Simulation summary

1. gaseous GaMeI, name: iodo(methyl)gallium: PBE0-D3(BJ)//ωB97X-D3(BJ) (remark: not checked against measurements) vertical ionization potential 7.69 eV, ionization energy (adiabatic) 6.72 eV, EA (adiabatic) 1.99 eV
2. gaseous GeCl2(C2H4), name: dichloro(ethylene)germanium: B2GP-PLYP-D3(BJ)//ωB97X-D3(BJ) (remark: not checked against measurements) vertical ionization potential 9.52 eV, ionization energy (adiabatic) 8.87 eV, EA_v 0.35 eV, EA (adiabatic) 1.34 eV, anion vertical detachment energy 2.51 eV
3. gaseous Rh(O2CH), name: (formato)rhodium: PBE0-D3(BJ)//ωB97X-D3(BJ) (remark: not checked against measurements) vertical ionization potential 8.73 eV, ionization energy (adiabatic) 8.34 eV, EA_v 0.97 eV
4. gaseous AsOF, name: fluorooxoarsenic: r²SCAN-D4//ωB97X-D3(BJ) (remark: not checked against measurements) vertical ionization potential 11.53 eV, ionization energy (adiabatic) 11.21 eV, EA_v 1.13 eV, EA (adiabatic) 1.39 eV, anion vertical detachment energy 1.52 eV
5. gaseous c-Si5H10, name: cyclopentasilane: PBE0-D3(BJ)//ωB97X-D3(BJ) vertical ionization potential 9.20 eV, ionization energy (adiabatic) 8.66 eV
6. gaseous AgCl(NH3), name: amminechlorosilver: CCSD(T)//ωB97X-D3(BJ) (remark: not checked against measurements) vertical ionization potential 9.23 eV, ionization energy (adiabatic) 9.20 eV, EA_v 0.46 eV, adiabatic electron affinity (anion is a weakly bound complex of fragments) 0.50 eV, vertical detachment energy of the anion (weakly bound fragments) 1.89 eV
7. gaseous Al(vinyl)2, name: divinylaluminium: B2GP-PLYP-D3(BJ)//ωB97X-D3(BJ) (remark: not checked against measurements) vertical ionization potential 7.15 eV, ionization energy (adiabatic) 6.22 eV, EA_v 0.64 eV, EA (adiabatic) 1.04 eV, anion vertical detachment energy 1.36 eV
8. gaseous GeCpMe3, name: (cyclopentadienyl)trimethylgermane: PBE0-D3(BJ)//ωB97X-D3(BJ) (remark: not checked against measurements) vertical ionization potential 7.93 eV, ionization energy (adiabatic) 7.51 eV
9. gaseous MoO2Et, name: ethyldioxomolybdenum: ωB97M-V//ωB97X-D3(BJ) (remark: not checked against measurements) vertical ionization potential 8.43 eV, ionization energy (adiabatic) 8.26 eV, EA_v 1.33 eV, adiabatic electron affinity including structural rearrangement of the anion 2.73 eV, VDE of the rearranged anion 3.53 eV
10. gaseous GaH2I, name: dihydridoiodogallium: PBE0-D3(BJ)//ωB97X-D3(BJ) vertical ionization potential 9.50 eV
11. gaseous Cr(acac)2, name: bis(acetylacetonato)chromium: ωB97M-V//ωB97X-D3(BJ) (remark: not checked against measurements) vertical ionization potential 7.49 eV, ionization energy (adiabatic) 6.59 eV
12. gaseous AsN, name: arsenic mononitride: r²SCAN-D4//ωB97X-D3(BJ) (remark: this method's mean absolute error is over its lab check's limit) vertical ionization potential 11.17 eV
13. gaseous MoCl(PMe3)2, name: chlorobis(trimethylphosphine)molybdenum: ωB97M-V//ωB97X-D3(BJ) (remark: not checked against measurements) vertical ionization potential 5.55 eV, ionization energy (adiabatic) 5.15 eV, EA_v 0.10 eV, EA (adiabatic) 0.40 eV, anion vertical detachment energy 0.71 eV
14. gaseous GeCpCl3, name: trichloro(cyclopentadienyl)germane: r²SCAN-D4//ωB97X-D3(BJ) (remark: not checked against measurements) vertical ionization potential 8.73 eV, ionization energy (adiabatic) 8.35 eV, EA_v 0.56 eV, EA (adiabatic) 1.64 eV, anion vertical detachment energy 3.12 eV
15. gaseous ZrCl3(OEt), name: trichloro(ethoxo)zirconium: B2GP-PLYP-D3(BJ)//ωB97X-D3(BJ) (remark: not checked against measurements) vertical ionization potential 11.30 eV, ionization energy (adiabatic) 10.43 eV, EA_v 0.08 eV, EA (adiabatic) 0.88 eV, anion vertical detachment energy 1.78 eV
16. gaseous SiMe3Cl, name: chlorotrimethylsilane: CCSD(T)//ωB97X-D3(BJ) (remark: not checked against measurements) vertical ionization potential 10.74 eV, ionization energy (adiabatic) 9.87 eV